Q: What does mBEEF give for orthorhombic ZnAlNO (space group Pca2$_1$)?
A: The strong-absorption onset (α = 10 μm⁻¹) is 4.375 eV, the reflectance at 589 nm is 11.54 %, the index of refraction at 589 nm is 2.029, the extinction coefficient k at 589 nm is 0.000, the index of refraction at 193 nm is 2.269 and the extinction coefficient k at 193 nm is 0.414.

Q: What does SevenNet-l3i5 (machine-learned potential) give for a neutral vacant Ti site (VTi) (next to 8 Mo and 6 Ti) in orthorhombic TiMo (space group Pmmn) (in the titanium-rich limit, using a cell of 32 atoms)?
A: The ΔE$_f$ is 2.73 eV.

Task: estimate the DFT-r2SCAN result for Pt-site Ru (RuPt) in cubic PtN$_2$ (space group Pa$\bar{3}$) (1-in-8 replacement).
Answer: lattice parameter a 4.834 angstrom, mean dopant-site bond length (CN = 6) 2.071 angstrom and ΔV/V (per-atom volumes) 0.387 %

Q: What does HSEsol give for a (100)-oriented surface of tetragonal LiMgBN$_2$ (space group I$\bar{4}$m2) (11.3 Å thick film)?
A: The calculated smallest valence-to-conduction band gap at the same k-point is 3.634 eV.

Q: What does DFT-HSE06 give for MnWO4 (space group Cmcm) (remark: not the ground state)?
A: The lattice parameter a is 5.867 angstrom, the cell length b is 8.863 angstrom and the unit cell dimension c is 6.737 angstrom.

Task: estimate the DFT-r2SCAN result for neutral Al on the La site (AlLa) in tetragonal LaTiAlGe$_2$ (space group I$\bar{4}$m2) (25-atom supercell).
Answer: average outward movement of the atoms coordinating the defect site 0.042 angstrom and maximum change in position of a host atom 0.144 angstrom

Q: What does r2SCANh give for a neutral vacant Y site (VY) in trigonal InYAl$_2$N$_4$ (space group P3m1) (biaxially strained by +3% in the (0001) plane (ordered-cell indices), supercell of 32 atoms) (remark: doubtful)?
A: The calculated widest DOS gap near the Fermi level E$_F$ is 0.725 eV, the calculated energy gap between occupied and unoccupied states is 0.725 eV and the net spin magnetization integrated over the cell is 3 μB.

Q: What does DFT-r2SCAN give for a neutral interstitial N atom ($\mathrm{N_{i}}$) in tetragonal PtCu$_8$ (space group I4/mmm) (27-atom supercell, elemental reference states)?
A: The ΔE$_f$ is 2.14 eV.